Simulation summary

Crystal  Space group  System  Theory  Remark  Result
TiPt2Ni  P4/mmm, #123  -  r2SCAN  -  mean density of states in a window of roughly ±0.2 eV centred on EF 0.274 states/eV per atom; mean carrier speed at the Fermi energy 2.966 10⁵ m/s
Co2Si  Fm-3m  +2% biaxial strain in the (001) plane, other dimensions held  r2SCAN+rVV10  -  mean density of states in a window of roughly ±0.2 eV centred on EF 1.276 states/eV per atom; mean carrier speed at the Fermi energy 2.876 10⁵ m/s; degree of spin polarisation around EF -66.36 %; maximum atom-resolved spin moment 0.632 Bohr magnetons; total energy per atom referenced to zero strain 11.54 meV per atom; mean biaxial stress (tension positive) 7.472 GPa
Ti3VC3N  R3m  -  r2SCAN  -  mean density of states in a window of roughly ±0.2 eV centred on EF 0.320 states/eV per atom
CaLiYIn  F-43m, #216  in the CaLiScIn lattice  BEEF-vdW  -  mean density of states in a window of roughly ±0.2 eV centred on EF 0.634 states/eV per atom; mean carrier speed at the Fermi energy 3.659 10⁵ m/s
RuRh3  Pmmm, #47  -  HSE06  -  mean density of states in a window of roughly ±0.2 eV centred on EF 0.834 states/eV per atom
Nb2Ag  I4/mcm  -  HSE06  doubtful: the average over energy may be far from the value at the Fermi level itself, and can even change the other way  mean density of states in a window of roughly ±0.2 eV centred on EF 0.888 states/eV per atom
Co2Al2Ge  P-3m1, #164  -  r2SCAN  -  mean density of states in a window of roughly ±0.2 eV centred on EF 0.606 states/eV per atom
Zr2NbIr2  Immm  on the lattice of Zr2NbCo2  optPBE-vdW  -  mean density of states in a window of roughly ±0.2 eV centred on EF 0.773 states/eV per atom
Ti2NbCu3  P-6m2  -  r2SCAN  -  mean density of states in a window of roughly ±0.2 eV centred on EF 1.038 states/eV per atom; free-carrier plasma energy averaged over all directions 4.568 eV; in-plane Drude plasma frequency 4.456 eV; intraband plasma frequency ωp (E ∥ c) 4.785 eV; ρ × λ (directional average) 8.489 10⁻¹⁶ Ω m²; basal-plane ρλ 8.477 10⁻¹⁶ Ω m²
BaCdAu2Zn  F222, #22  -  r2SCAN  -  mean density of states in a window of roughly ±0.2 eV centred on EF 0.409 states/eV per atom
TiSnS2Se2  Pm  at 6 GPa  LDA  -  mean density of states in a window of roughly ±0.2 eV centred on EF 0.276 states/eV per atom
SnPtS2Se2  P-3m1, #164  (0001)-plane biaxial strain: +2%  rVV10  -  mean density of states in a window of roughly ±0.2 eV centred on EF 0.178 states/eV per atom; total energy per atom referenced to zero strain 6.715 meV per atom; mean biaxial stress (tension positive) 2.331 GPa
Cu2In2B  Immm  -  HSE06  -  mean density of states in a window of roughly ±0.2 eV centred on EF 0.307 states/eV per atom
ZrPtSe3Te  P3m1, #156  -  rVV10  -  mean density of states in a window of roughly ±0.2 eV centred on EF 0.221 states/eV per atom
rock salt GaTe  Fm-3m, #225  (001)-plane biaxial strain: +1.5%  optPBE-vdW  -  mean density of states in a window of roughly ±0.2 eV centred on EF 0.480 states/eV per atom; mean carrier speed at the Fermi energy 9.547 10⁵ m/s; total energy per atom referenced to zero strain 2.423 meV per atom; mean biaxial stress (tension positive) 1.044 GPa
Sr2IrSnN2  Pmmm, #47  -  HSE06  -  mean density of states in a window of roughly ±0.2 eV centred on EF 0.228 states/eV per atom